First-principles data

r2SCAN gives cubic C₆FeFr₂MgN₆ [Fm3̄m] an average Bader charge of Fr of 0.92 e, an average Bader charge of Mg of 1.78 e, an average Bader charge of Fe of 1.04 e, an average Bader charge of C of 0.82 e and an average Bader charge of N of -1.59 e.
r2SCAN+rVV10 predicts that triclinic Cl₈Ge₂InNa [P1̄] has an average Bader charge of Na of 0.89 e, an average Bader charge of In of 1.74 e, an average Bader charge of Ge of 1.19 e and an average Bader charge of Cl of -0.63 e.
r2SCAN predicts that trigonal Ni₂RhSb₆ [P3̄1m] has a free-carrier plasma energy without interband screening of 3.34 eV, a smallest eigenvalue of the unscreened plasma frequency tensor of 2.76 eV, a lowest plasmon excitation energy of 16.49 eV, a solar absorptance αs (opaque) of 39 %, a luminous transmittance of a 10 nm thick film of 9 % and a width of the energy range where the principal components of Re ε differ in sign of 0.00 eV.
r2SCAN+rVV10 gives K3Tl3GeBr8 [R-3m] a me* (DOS) of 1.5 m₀, an effective conduction band density of states (300 K) of 4.5e+19 per cm³, an energy separation between the two lowest conduction bands of 0.38 eV, an effective mass of a hole (m*h) of 6.8 m₀, a m*_DOS,h of 12 m₀ and an effective valence band density of states (300 K) of 1e+21 per cm³.
r2SCAN predicts that tetragonal Ga₅IrSc [P4/mmm] has a density of states at the Fermi energy including spin-orbit interaction of 0.29 per eV per atom.
r2SCAN gives monoclinic BiCu₂Pd₈ [C2/m] a stiffness matrix element C46 of 0.5 GPa.
r2SCAN predicts that tetragonal Au₅Ca₈Pd [I4̄] has a Vzz(Pd) of -5.18 ×10²¹ V/m², a η of the EFG at Pd of 0.00, a magnitude of CQ(Pd) of 82.7 MHz and a highest NQR transition frequency for Pd of 24.8 MHz.
r2SCAN gives orthorhombic Ru₆SbTi₅ [Immm] a V/N of 14.7 Å3/atom.
r2SCAN gives orthorhombic AsO₄Sc [Cmcm] a stiffness matrix element C11 of 247 GPa, a stiffness matrix element C12 of 72.8 GPa, a stiffness matrix element C13 of 62.8 GPa, a stiffness matrix element C22 of 101 GPa, a stiffness matrix element C23 of 45.4 GPa and a stiffness matrix element C33 of 140 GPa.
r2SCAN predicts that SrAg2Zn2 [I4/mmm] has a g(EF) of 0.47 per eV per atom.
r2SCAN+rVV10 predicts that triclinic C₁₂H₁₇NO₃ [P1̄] has a mean C Bader volume of 7.4 Å3, a mean H Bader volume of 6.0 Å3, a mean O Bader volume of 16.6 Å3 and a mean N Bader volume of 15.9 Å3.
r2SCAN+rVV10 gives triclinic C₂₁H₁₃CdNO₄ [P1̄] a stiffness matrix element C24 of 0.8 GPa, a stiffness matrix element C25 of -7.7 GPa, a stiffness matrix element C26 of -6.4 GPa, a stiffness matrix element C34 of -0.3 GPa, a stiffness matrix element C35 of -16.4 GPa and a stiffness matrix element C36 of -4.7 GPa.
r2SCAN gives La2PdN [Cmcm] a Drude plasma frequency of 3.53 eV, an RMS Fermi velocity of 4.53 ×10⁵ m/s, a λ × ρ0 of 19.1 ×10⁻¹⁶ Ω m², a smallest intraband plasma frequency of 1.77 eV, a maximum Drude plasma frequency of 4.55 eV and a ρλ product along the best axis of 12.1 ×10⁻¹⁶ Ω m².
r2SCAN predicts that HfCuIn2 [P4/mmm] (remark: metallic, and in good metals electrons carry most of the heat) has a B/G of 1.86, a longitudinal sound velocity vL of 4.20 km s⁻¹, a sound velocity vT (shear mode) of 2.35 km s⁻¹, a vm of 2.62 km s⁻¹, a Debye temperature TD of 292 K and a minimum lattice thermal conductivity of 0.69 W/m-K.
r2SCAN gives tetragonal AlCu₂InPd₂Zr₂ [P4̄m2] a Vzz(Pd) of 2.52 ×10²¹ V/m², a η of the EFG at Pd of 0.65, a magnitude of CQ(Pd) of 40.2 MHz, a highest NQR transition frequency for Pd of 11.3 MHz, a Vzz(Cu) of 1.01 ×10²¹ V/m² and a η of the EFG at Cu of 0.52.
HSE06 gives Na2PbNiCl6 [R3] a calculated Eg of 3.78 eV.
r2SCAN gives orthorhombic Fe₂Pd₅Rh [Pbam] a Vzz(Fe) of 1.26 ×10²¹ V/m², a η of the EFG at Fe of 0.29, a Vzz(Rh) of -1.47 ×10²¹ V/m² and a η of the EFG at Rh of 0.30.
HSE06 predicts that monoclinic Ag₂KNa₃P₂ [Pm] has a calculated minimum direct band gap of 1.61 eV and a calculated energy gap including spin-orbit interaction of 1.31 eV.
r2SCAN+rVV10 predicts that orthorhombic Br₄CdLiNa [Imma] has a magnitude of CQ(Li) of 0.021 MHz, a highest NQR transition frequency for Li of 0.011 MHz, a Vzz(Cd) of -4.85 ×10²¹ V/m² and a η of the EFG at Cd of 0.12.
r2SCAN predicts that cubic CCr₃Mo₃ [Fd3̄m] has an on-site magnetic moment m_Mo of -0.11 μB.
r2SCAN predicts that hexagonal GeLaLi [P6̄2m] has a V/N of 23.9 Å3/atom.
r2SCAN+U gives monoclinic CuNiO₈S₂ [P2₁/c] a formation energy from the elements of -1.43 eV atom⁻¹.
r2SCAN predicts that orthorhombic HfNbSi₂ [Pmc2₁] has a Drude plasma frequency of 3.96 eV, an RMS Fermi velocity of 4.77 ×10⁵ m/s, a λ × ρ0 of 16.3 ×10⁻¹⁶ Ω m², a smallest intraband plasma frequency of 3.54 eV, a maximum Drude plasma frequency of 4.56 eV and a ρλ product along the best axis of 11.8 ×10⁻¹⁶ Ω m².
r2SCAN gives orthorhombic GePt₂Sc [Cmcm] a Sc 3d PDOS per atom integrated over occupied states of 1.8, an occupied Sc 3d band centre relative to EF of -2.75 eV, a Pt 5d PDOS per atom integrated over occupied states of 9.0, an occupied Pt 5d band centre relative to EF of -3.84 eV, a Ge 4s PDOS per atom integrated over occupied states of 1.5 and an occupied Ge 4s band centre relative to EF of -9.73 eV.
r2SCAN+rVV10 predicts that monoclinic Au₂BaGeS₂Se₂ [C2] has a closest Ge–S contact distance of 2.25 angstrom, a closest Au–S contact distance of 2.32 angstrom, a closest Ge–Se contact distance of 2.37 angstrom and a closest Ba–S contact distance of 3.30 angstrom.
r2SCAN+U predicts that CoFeGe2O6 [C2/c] has a stiffness matrix element C11 of 223 GPa, a stiffness matrix element C12 of 93.6 GPa, a stiffness matrix element C13 of 91.6 GPa, a stiffness matrix element C22 of 197 GPa, a stiffness matrix element C23 of 108 GPa and a stiffness matrix element C33 of 251 GPa.
r2SCAN predicts that tetragonal CrGaMn₂N [P4/mmm] has a formation energy from the elements of -0.39 eV atom⁻¹.
HSE06 gives monoclinic Ca₂CoF₈Sr [P2/m] a calculated minimum direct band gap of 5.87 eV.
r2SCAN+U gives tetragonal CaCoMg₁₄O₁₆ [P4/mmm] a net magnetic moment μ of 0.00 μB per atom.
r2SCAN+rVV10 gives orthorhombic RhSb₂Sr₃ [Pnma] a closest Rh–Sb contact distance of 2.72 angstrom and a closest Sr–Rh contact distance of 3.11 angstrom.
r2SCAN predicts that tetragonal Ag₂CuPd₅ [I4/mmm] has a formation energy from the elements of 0.01 eV atom⁻¹.
r2SCAN gives monoclinic BaCu₃Ga₂ [C2/m] a width of the energy range where the principal components of Re ε differ in sign of 0.00 eV and an interband ε2 averaged over 800–2500 nm of 38.